Calculated properties

TcSn2 [I4/mcm] by PBE => net magnetization 0.00 μ_B/atom
CsWO4H [P2_1/c, #14] by r2SCAN => crystal density 5.98 g/cc, atomisation energy per atom 5.27 eV atom⁻¹
intermetallic Y5NiPb3 [P6_3/mcm, #193] by r2SCAN => net magnetization 0.00 μ_B/atom
TaWO5(ClO2) [P-1] by r2SCAN+rVV10 => crystal density 6.05 g/cc, decomposition energy ΔE_d (compound minus competing phases) 115 meV atom⁻¹, atomisation energy per atom 5.74 eV atom⁻¹
intermetallic Cs3In4Ga5 [I-4m2, #119] by r2SCAN => net magnetization 0.00 μ_B/atom
GeBrCl [Pmm2, #25] by optB86b-vdW => crystal density 3.78 g/cc, decomposition energy ΔE_d (compound minus competing phases) 135 meV atom⁻¹
cesium lanthanum cadmium telluride (CsLaCdTe3) [Cmcm, #63] by r2SCAN+rVV10 => crystal density 5.40 g/cc, decomposition energy ΔE_d (compound minus competing phases) -20 meV atom⁻¹, atomisation energy per atom 3.68 eV atom⁻¹; vs measured: density 5.404 g/cm³ (orthorhombic, calculated from X-ray cell)
SrYAgS3 [C2/m] by an independent-particle absorption spectrum (r2SCAN, shifted to HSE06's gap) => ε_∞ (IPA) 5.78, independent-particle birefringence Δn in the long-wavelength limit 0.034, index of refraction n(λ → ∞) at the independent-particle level 2.40, spread in the absorption edge across light polarizations 0.92 eV, calculated offset of the absorption edge above E_g 0.86 eV
MoTeO6 [R-3, #148] by r2SCAN+rVV10 => calculated band gap 2.04 eV
lanthanum yttrium actinium antimonide (LaYAc2Sb2) [P-4m2, #115] by PBEsol => crystal density 7.72 g/cc, N(E_F) 1.16 per eV per atom
Ga4As3SCl [Pmn21] by vdW-DF3-opt2 => crystal density 4.40 g/cc, decomposition energy ΔE_d (compound minus competing phases) 18 meV atom⁻¹
intermetallic Pd2Cu3Zn4In [P4/mmm, #123] by r2SCAN => formation energy -0.27 eV atom⁻¹
Zr2HIBr5 [Amm2, #38], wavelength: 633, thickness: 10 by r2SCAN => b* -6, chroma 6, total solar absorptance of a smooth, flat surface 79 %, visible light transmittance of a film 10 nm thick 93 %, hyperbolic window width ΔE 1.03 eV, reflectivity difference ΔR between polarisations at λ = 633 nm 9 points
InCuSr2O3S [P4/nmm, #129] by r2SCAN => formation energy -2.05 eV atom⁻¹
sodium chromium telluride (NaCrTe2) [P-3m1, #164] by r2SCAN => formation energy -0.77 eV atom⁻¹
thallium beryllium fluoride (TlBeF3) [Cmc2_1, #36] by r2SCAN => formation energy -2.91 eV atom⁻¹